orthorhombic perovskite barium titanate, Mo replacing Ti (Mo_Ti), sublattice concentration 1/8
functional: r2SCAN+D3(BJ)
net spin magnetic moment per cell: 2 Bohr magnetons
maximum local spin moment: 1.001 Bohr magnetons

ZnCuMo2O8 (P-1)
functional: MACE-MPA-0 (machine-learned potential)
elastic-constant Debye temperature T_D: 335.5 K